Sc(CN₂)F (Pmmm) by DFT (r2SCAN) → formation energy with respect to competing phases 20 meV per atom
Ba₂TiReO₆ (P4/mmm) by r2SCAN+U → formation energy with respect to competing phases 0 meV per atom
Cd₃AsAt₃ (Amm2) by r2SCAN+rVV10 → formation energy with respect to competing phases 15 meV per atom
Hf4In3 (P6/mmm) by DFT (r2SCAN) → formation energy with respect to competing phases 22 meV per atom, Fermi-level density of states 0.28 per eV per atom